Formula  Space group  System  Theory  Remark  Result
ordered PtAl0.5Ga0.5  P4/mmm, #123  -  RPA@r2SCAN  doubtful: the cell and its end members may not have kept one structure  energy of mixing from PtAl and PtGa in the Pm-3m structure 8.624 meV/atom
SiBiTe3  R-3, #148  -  DFT (LDA)  -  hole mass (harmonic mean over directions) 0.261 m_e; shear modulus (Hill average) 15.46 GPa; Young's modulus (Hill average) 39.11 GPa; elastic constant C11 67.56 GPa; elastic constant C12 21.75 GPa
MgZrN2  R-3m, #166  -1% biaxial strain in the (0001) plane  PBEsol0  -  calculated smallest direct gap 3.732 eV
Ga4NP2As  P-4m2, #115  -  hybrid DFT (HSE06)  -  calculated smallest direct gap 1.084 eV